Task: estimate the r²SCAN result for a neutral Sc vacancy (site 1 of 3) in Sc3GaAl2N6 in Pm (24-atom cell) (remark: doubtful: the moment doesn't fit the electron count, so bands are partly filled on this k-mesh).
Answer: M$_{tot}$ per cell 2.618 Bohr magnetons and highest spin magnetic moment among all atomic sites 0.583 Bohr magnetons

Task: estimate the PBEsol result for Cd2ZnS2Te in P3m1.
Answer: C$_{44}$ 15.88 GPa, Voigt-Reuss-Hill Poisson ratio ν$_{VRH}$ 0.353, polycrystalline longitudinal sound velocity 3.871 km s⁻¹, S-wave velocity of the polycrystalline material 1.846 km s⁻¹ and θ$_D$ from elastic constants 209.5 K

Q: What does r²SCAN give for a Fe-for-Mo substitution (Fe$_{Mo}$) (site 2 of 2) in ReMo$_2$ZrS$_8$ in Pmm2 (site fraction 1/4)?
A: The mean density of states in a window of roughly ±0.4 eV centred on E$_F$ is 0.338 states/eV per atom.

Q: What does MVS give for B$_4$CO$_4$ in I$\bar{4}$?
A: The orientationally averaged effective hole mass (harmonic average) is 1.836 m₀.

Q: What does r²SCAN+SOC give for the (001) NaCl-type thorium mononitride surface (thickness t = 15.4 Å)?
A: The electron work function is 2.31 eV.
In the lab, ThN (Fm-3m) shows a work function of 3.1 eV.

Q: What does r²SCAN give for a neutral Sn vacancy in SnGeSi4N8 in I-4 (56-atom cell)?
A: The M$_{tot}$ per cell is 4 Bohr magnetons.

Q: What does HSE06 give for the (001) IrRu surface in Pmma (thickness t = 18.8 Å)?
A: The theoretical E$_{gap}$ is 0.00 eV.

Q: What does HSE06 give for InCuY$_4$ in P2$_1$/m?
A: The theoretical E$_{gap}$ is 0.00 eV.

Q: What does r²SCAN give for a neutral interstitial Cu atom (Cu$_{i}$) in GaIn$_3$P$_4$ in I$\bar{4}$2m (32-atom cell, μ$_i$ = μ$_i$(pure element))?
A: The ΔE$_f$ is 1.99 eV.

Q: What does HSE06 give for a (001) film of ZrAg4 (about 14 Å thick ({110} on the underlying cubic axes), with Cu for the outermost Ag)?
A: The mean density of states in a window of roughly ±0.2 eV centred on E$_F$ is 0.384 states/eV per atom.

Q: What does PBEsol give for a sheet of GaSF (remark: doubtful)?
A: The ionization potential is 7.02 eV.

Task: estimate the r²SCAN+D3(BJ) result for a 2D form of PtSSe in Cm (2 monolayers).
Answer: theoretical minimum direct band gap 1.045 eV

Q: What does MS-B86bl give for an Al-for-Pt substitution (Al$_{Pt}$) (next to 12 Pt) in PdPt$_7$ in Fm$\bar{3}$m (site fraction 1/28)?
A: The mean density of states in a window of roughly ±0.4 eV centred on E$_F$ is 1.354 states/eV per atom.

Q: What does MS-PBEl give for a neutral Sb monovacancy (V$_{Sb}$) (site 2 of 2) in Ga$_7$P$_3$As$_2$Sb$_2$ in P1 (28-atom cell, μ$_i$ = μ$_i$(pure element)) (remark: doubtful: it includes the strain energy of another functional's geometry)?
A: The ΔE$_f$ is 2.40 eV.

Task: estimate the HSE06 result for a neutral P monovacancy (V$_{P}$) (site 4 of 6) in AlGa$_7$P$_8$ in Pm (32 atoms/cell).
Answer: theoretical maximum bandgap in the neighbourhood of the Fermi energy 1.089 eV, M$_{tot}$ per cell 1 Bohr magnetons and highest spin magnetic moment among all atomic sites 0.197 Bohr magnetons

Task: estimate the r²SCAN result for the (110) ZnCuAs surface in F$\bar{4}$3m (thickness t = 4.1 Å).
Answer: theoretical E$_{gap}$ 0.39 eV